m-HfO2, Ni substituting for Hf, charge 0, spin 1, about C1 symmetry, nucleus: O with 3 Hf at 2.03 to 2.16 Å, 4.5 Å from the atom with the most spin by PBEsol on HSE06 geometries (remark: the ground state is unsure; not a gapped ground state in this method) => isotropic hyperfine interaction with the oxygen-17 nucleus -1.73 MHz, b(¹⁷O) in A∥ = a + 2b -4.15 MHz, ¹⁷O NQCC -1.08 MHz, atomic spin population (Voronoi partitioning) 0.051 electrons
Nb adatom on substrate-free graphene with a V2 (divacancy) defect by rev-vdW-DF2 on r2SCAN+rVV10 geometries (remark: not checked against measurements; leaving the opening costs more) => ΔE‡ for passage through the sheet, relative to the landing site 2.30 eV
the reaction CCHC* → CHC* + C* on Ir(211) by optB88-vdW//rev-vdW-DF2 (remark: not checked against measurements) => reaction energy relative to isolated adsorbed species, without coadsorbate interactions -0.41 eV
clean Ru(0001), O atom (in CO; bonded to C) of the adsorbed product of the step Ru(dmbd)(CO)3 → Ru(dmbd)(CO)2* + CO* (dmbd = 2,3-dimethylbutadiene), coverage 0.99 per nm² by PBEsol ΔSCF on r2SCAN+rVV10 geometries (remark: its lab check passed, but had no case like this; the product may have lower forms) => O 1s core-electron binding energy (CEBE) from EF on a scale anchored to one measured line 530.40 eV
the reaction H2O* → OH* + H* on Mo(110) precovered with 2.3 (Cp) per nm², 1.75 nm² cell by harmonic transition-state theory on rev-vdW-DF2 (remark: this method missed its lab check on clean surfaces' barriers) => lg(k_fwd/s⁻¹) at 200 °C 10.7, lg(k_fwd/s⁻¹) at 300 °C 11.0, lg(k_fwd/s⁻¹) at 400 °C 11.3, log10 of the site-normalized backward rate constant in s⁻¹ at unit coverages, 300 °C -1.0
tetragonal (P42/nmc) ZrO2 doped with 6.25 at.% Ti (cation basis), clamped to the polar phase's (111) plane at +2% biaxial strain, in its own lowest orientation, one quasi-random Zr30Ti2O64 cell by r2SCAN meta-GGA (remark: not checked against measurements) => shortest lattice parameter of the pseudocubic cell 5.093 Å, pseudocubic lattice parameter bpc, with apc ≤ bpc ≤ cpc 5.115 Å, maximum pseudocubic lattice parameter 5.276 Å
Zr(NMe2)4 adsorbed on hydroxylated monoclinic ZrO2(-111), with 4.5 bridging OH per nm², coverage 0.75 per nm², intact by r2SCAN+rVV10 (remark: a bond of the surface opens) => shortest N-Zr bond length between adsorbate and surface 2.41 Å, shortest Zr-O bond length between adsorbate and surface 2.19 Å, closest H···N hydrogen-bonding contact, surface O-H as donor 1.94 Å, maximum change in Zr–N bond length upon adsorption 0.280 Å, maximum change in C–N bond length upon adsorption 0.028 Å, maximum change in C–H bond length upon adsorption -0.012 Å
breaking of the Ge-Te bond in a cluster model of GeTe, GeH2(OH)-TeGeH3, on reaction with H3PO4 in the aqueous phase, 3 further explicit waters, etchant at 1 mol/L, direct path with no adduct by ωB97M-V/SMD//B3LYP-D4 (remark: this method missed its lab check; the vibrations don't confirm a saddle) => transition-state free energy relative to infinitely separated reactants at 25 °C (Ge–O bond forms as Ge–Te bond breaks) 73.5 kJ/mol
Si(110) surface with all other sites capped by H, band of the Sb-H stretch of SbH2 bonded to Si (2 modes per cell) at the reacting site after the step SbH3(g) → SbH2* + H* (at two bonded surface atoms (bare Si and bare Si)), 1.3 nm² cell by DFT (PBEsol) (remark: the product may have lower forms) => d_avg of the bonds involved in the stretching mode 1.736 Å
an isolated pair of neutral Rb and Os atoms, lowest electronic state found, classical scattering by the repulsive part of the potential, by centre-of-mass energy by scalar-relativistic r2SCAN (remark: not checked against measurements) => MTCS at 100 eV 4.98 Å², MTCS at 300 eV 3.26 Å², MTCS at 1000 eV 1.86 Å², MTCS at 3000 eV 1.03 Å²
bcc Mo(110)/C49 HfSi2(001) interface, listed from the bottom up, matched at 12:3 surface cells, strained by up to 2.9%, each crystal's close-packed rows turned from the last one's by 17° by r2SCAN meta-GGA (remark: this method missed its lab check; an idealized interface) => Wa for HfSi2 over Mo 3.63 J m-2
freestanding rutile-type GeO2 (P42/mnm) nanosheet with (101) faces and a thickness of 4 cation layers, bare by r2SCAN+rVV10 (remark: this method missed its lab check) => (d_1,2 − d_bulk)/d_bulk for cation planes numbered from the surface (mean over both sides of the slab) -0.4 %, (d_2,3 − d_bulk)/d_bulk for cation planes numbered from the surface (mean over both sides of the slab) 0.8 %